| Compound | Case | Method | Remark | Result |
|---|---|---|---|---|
| amorphous InGaZnO$_4$ with a low mass density of 4.75 g cm⁻³ | O atom (bonded to 4 Zn; 3.52 Å from the defect) at an O vacancy holding two H (charge 0; as two H on metals; the missing O was bonded to 1 In and 3 Zn; nearest metals Zn at 1.9 Å, In at 2.0 Å, Zn at 2.1 Å, Zn at 2.9 Å and Zn at 3.1 Å) | LAK on r²SCAN geometries | such values missed their lab check; a learned potential made the glass | ¹⁷O quadrupole coupling constant (C_Q) -3.02 MHz |
| amorphous InGaO_x (In/Ga = 1/2) | O atom (bonded to 2 In and 1 Ga; 3.73 Å from the defect) at interstitial H (charge +1; as a hydroxyl; nearest metals Ga at 2.5 Å, In at 2.6 Å, In at 2.6 Å, In at 2.9 Å and In at 2.9 Å) | HSE06 on r²SCAN geometries | such values missed their lab check; a learned potential made the glass; includes a lasting rearrangement of the glass | ¹⁷O quadrupole coupling constant (C_Q) 4.97 MHz |
| amorphous In-Ga-Zn-O (In:Ga:Zn = 1:3:2) | O atom (bonded to 1 Ga and 3 Zn at 1.86 to 2.07 Å), defect-free, melt-quenched sample 5 | LAK on r²SCAN geometries | such values missed their lab check; a learned potential made the glass | ¹⁷O quadrupole coupling constant (C_Q) -2.88 MHz |
| amorphous In-Ga-Zn-O (In:Ga:Zn = 1:1:4) | O atom (bonded to 1 In and 3 Zn at 1.94 to 2.13 Å), defect-free, melt-quenched sample 1 | LAK on r²SCAN geometries | such values missed their lab check; a learned potential made the glass | ¹⁷O quadrupole coupling constant (C_Q) 3.55 MHz |
| a-Ga$_2$O$_3$ | O atom (bonded to 3 Ga; 3.80 Å from the defect) at an O vacancy (charge 0; the missing O was bonded to 3 Ga; nearest metals Ga at 1.2 Å, Ga at 1.9 Å, Ga at 2.5 Å, Ga at 3.3 Å and Ga at 3.4 Å) | r2SCAN | such values missed their lab check; a learned potential made the glass; includes a lasting rearrangement of the glass | ¹⁷O quadrupole coupling constant (C_Q) 3.54 MHz; quadrupole asymmetry parameter η 0.71 |
| amorphous In-Ga-Zn oxide (In:Ga:Zn = 2:1:2) | O atom (bonded to 3 In and 1 Zn at 1.95 to 2.26 Å), defect-free, quenched sample 2 | HSE06 on r²SCAN geometries | such values missed their lab check; a learned potential made the glass | ¹⁷O quadrupole coupling constant (C_Q) 2.07 MHz |
| amorphous In-Ga-Zn-O (In:Ga:Zn = 4:1:1) | O atom (bonded to 4 In at 2.08 to 2.50 Å), defect-free, melt-quenched sample 2 | r²SCAN with semicore states | such values missed their lab check; a learned potential made the glass | ¹⁷O quadrupole coupling constant (C_Q) -2.53 MHz |
| amorphous In-Ga-Zn-O (In:Ga:Zn = 2:2:1) | O atom (bonded to 2 In and 1 Ga at 1.90 to 2.14 Å), defect-free, melt-quenched sample 8 | r2SCAN | such values missed their lab check; a learned potential made the glass | ¹⁷O quadrupole coupling constant (C_Q) 6.17 MHz; quadrupole asymmetry parameter η 0.36 |
| amorphous In-Ga-Zn oxide (In:Ga:Zn = 5:1:6) | O atom (bonded to 1 In and 2 Zn at 1.97 to 2.09 Å), defect-free, quenched sample 3 | r²SCAN with semicore states | such values missed their lab check; a learned potential made the glass; the sign means little, as η is near 1 | ¹⁷O quadrupole coupling constant (C_Q) 2.52 MHz |
| amorphous In-Ga-Zn-O (In:Ga:Zn = 3:1:1) | O atom (bonded to 2 In, 1 Ga and 1 Zn; 3.76 Å from the defect) at an O vacancy holding one H (charge +1; as H on metal; the missing O was bonded to 2 In, 1 Ga and 1 Zn; nearest metals Ga at 1.9 Å, In at 2.4 Å, In at 2.5 Å, Zn at 2.6 Å and In at 3.4 Å) | HSE06 on r²SCAN geometries | such values missed their lab check; a learned potential made the glass | ¹⁷O quadrupole coupling constant (C_Q) 2.64 MHz |
| amorphous In-Ga-Zn-O (In:Ga:Zn = 1:4:1) | O atom (bonded to 3 Ga; 2.84 Å from the defect) at interstitial H (charge +1; as a hydroxyl; nearest metals Ga at 2.4 Å, Ga at 2.5 Å, Ga at 2.6 Å, Ga at 2.6 Å and In at 2.7 Å) | HSE06 on r²SCAN geometries | such values missed their lab check; a learned potential made the glass | ¹⁷O quadrupole coupling constant (C_Q) 4.64 MHz |
| amorphous Ga-Zn oxide (Ga:Zn = 1:1) | O atom (bonded to 3 Ga at 1.90 to 1.95 Å), defect-free, quenched sample 2 | r²SCAN with semicore states | such values missed their lab check; a learned potential made the glass | ¹⁷O quadrupole coupling constant (C_Q) 6.08 MHz |
| amorphous In-Ga-Zn-O (In:Ga:Zn = 1:2:1) | O atom (bonded to 2 Ga and 1 Zn at 1.84 to 1.94 Å) (the lower in coupling of 2 such), defect-free, melt-quenched sample 4 | LAK on r²SCAN geometries | such values missed their lab check; a learned potential made the glass | ¹⁷O quadrupole coupling constant (C_Q) 2.96 MHz |
| a-In$_2$O$_3$ | O atom (bonded to 3 In at 2.14 to 2.18 Å), defect-free, melt-quenched sample 1 | LAK on r²SCAN geometries | such values missed their lab check; a learned potential made the glass | ¹⁷O quadrupole coupling constant (C_Q) 4.32 MHz |
| amorphous In-Ga-Zn-O (In:Ga:Zn = 3:1:2) | O atom (bonded to 2 In and 1 Ga; 3.20 Å from the defect) at an O vacancy (charge +2; the missing O was bonded to 3 In and 1 Zn; nearest metals In at 2.4 Å, In at 2.5 Å, In at 2.6 Å, Zn at 2.8 Å and In at 3.5 Å) | LAK on r²SCAN geometries | such values missed their lab check; a learned potential made the glass | ¹⁷O quadrupole coupling constant (C_Q) 4.79 MHz |
| amorphous In-Ga-Zn-O (In:Ga:Zn = 2:1:1) | O atom (bonded to 4 In at 2.07 to 2.29 Å), defect-free, melt-quenched sample 5 | HSE06 on r²SCAN geometries | such values missed their lab check; a learned potential made the glass; the sign means little, as η is near 1 | ¹⁷O quadrupole coupling constant (C_Q) -1.77 MHz |